Crystal; Case; Theory; Result
transition state in the aqueous cleavage of the Ge-H bond of GeH(GeH3)2-H (a cluster model of germanium) by F⁻ with NH4⁺; "3 further explicit waters, etchant at 1 mol/L, its parts already together, direct path with no adduct; at this point: Ge-F forms, Ge-H breaks and H transfer"; ωB97M-V/SMD//B3LYP-D4; "Ge-H WBO (bond to leaving group) 0.23; partial charge on the central Ge from IAO population analysis 0.52 e; q_IAO(leaving H) -0.27 e; Wiberg bond index of the forming Ge–F bond 0.45"
the transition state in the aqueous cleavage of the Ge-H bond of Ge(SiH3)3-H (a cluster model of SiGe) by HF2⁻; "3 further explicit waters, etchant at 1 mol/L, direct path with no adduct; at this point: Ge-F forms, Ge-H breaks and H transfer"; ωB97M-V/SMD//B3LYP-D4; "Ge-H WBO (bond to leaving group) 0.33; partial charge on the central Ge from IAO population analysis 0.20 e; q_IAO(leaving H) -0.25 e; Wiberg bond index of the forming Ge–F bond 0.34"
second transition state in the aqueous cleavage of the Ge-H bond of Ge(SiH3)2F-H (a cluster model of SiGe) by water; "3 further explicit waters, in pure water, associative path; at this point: Ge-H breaks and 4 H transfers"; ωB97M-V/SMD//B3LYP-D4; "Ge-H WBO (bond to leaving group) 0.43; partial charge on the central Ge from IAO population analysis 0.74 e; q_IAO(leaving H) -0.28 e"
first intermediate in the aqueous oxidation of the Ge-H bond of GeF3-H by HO2⁻; "3 further explicit waters, etchant at 1 mol/L, multistep oxidation; at this point: adduct"; ωB97M-V/SMD//B3LYP-D4; "Ge-H WBO (bond to leaving group) 0.87; partial charge on the central Ge from IAO population analysis 1.61 e; q_IAO(leaving H) -0.10 e; Wiberg bond order of the new Ge–O bond 0.41"
the first intermediate in the aqueous oxidation of the Ge-H bond of GeF3-H by peracetic acid; "3 further explicit waters, etchant at 1 mol/L, multistep oxidation; at this point: adduct"; ωB97M-V/SMD//B3LYP-D4; "Ge-H WBO (bond to leaving group) 0.88; partial charge on the central Ge from IAO population analysis 1.59 e; q_IAO(leaving H) -0.11 e; Wiberg bond order of the new Ge–O bond 0.62"
aqueous GeH(SiH3)(OH)-H; before any attack on the bond shown by the dash; ωB97M-V/SMD//B3LYP-D4; "Ge-H WBO (bond to leaving group) 0.93; partial charge on the central Ge from IAO population analysis 0.67 e; q_IAO(leaving H) -0.11 e; HOMO energy -10.157 eV; LUMO energy level (E_LUMO, potentially a diffuse state) 1.017 eV"
second transition state in the aqueous cleavage of the Ge-H bond of Ge(SiH3)(OH)2-H (a cluster model of SiGe) by HF2⁻; "3 further explicit waters, etchant at 1 mol/L, associative path; at this point: Ge-H breaks and H transfer"; ωB97M-V/SMD//B3LYP-D4; "Ge-H WBO (bond to leaving group) 0.35; partial charge on the central Ge from IAO population analysis 1.24 e; q_IAO(leaving H) -0.28 e"
first transition state in the aqueous cleavage of the Ge-H bond of GeH(SiH3)(OH)-H (a cluster model of SiGe) by HF; "3 further explicit waters, etchant at 1 mol/L, associative path; at this point: Ge-F forms and 4 H transfers"; ωB97M-V/SMD//B3LYP-D4; "Ge-H WBO (bond to leaving group) 0.93; partial charge on the central Ge from IAO population analysis 0.65 e; q_IAO(leaving H) -0.12 e; Wiberg bond index of the forming Ge–F bond 0.25"